Formula  Symmetry  Method  Result
GeIrTi  Pnma, no. 62  r²SCAN  volume 15 Å³/atom
SnF4 (001) (I4/mmm)/CaS (100) (Fm-3m) stack  -  r2SCAN+rVV10 with HSE06 band edges  valence offset (film less substrate) -5.19 eV; conduction offset (film less substrate) -3.04 eV
Rb2HgO2 (001) (I4/mmm) grown on Ge (110) (Fd-3m), coincidence cell 3  -  r2SCAN+rVV10  work of separation 0.226 J/m²; shortest distance across 3.49 Å; interface dipole -1.87 eV
CaHf0.5Sn0.5O3/CaSnO3 interface, pseudomorphic on SrTiO3(001)  -  a dielectric-dependent hybrid + SOC  hole barrier from the first layer into the second 0.137 eV; calculated first layer's gap 7.04 eV; calculated second layer's gap 5.19 eV
hafnium tin carbide MAX phase  P63/mmc, no. 194  r2SCAN+rVV10  calculated band gap 0.0 eV
In0.0625Al0.625Ga0.3125N/GaN interface, pseudomorphic on GaN(0001)  -  HSE06 + SOC  electron barrier from the first layer into the second -0.521 eV; calculated first layer's gap 4.17 eV; calculated second layer's gap 3.22 eV
KH (110) (Fm-3m) grown on Ge (110) (Fd-3m), coincidence cell 4  -  r2SCAN+rVV10  work of separation 1.12 J/m²; shortest distance across 1.59 Å; interface dipole -3.48 eV
MgSe (100) (Fm-3m) grown on Si3Ge (110) (P-4m2) [diamond structure (100)]  -  r2SCAN+rVV10  shortest distance across 2.48 Å; interface dipole -1.27 eV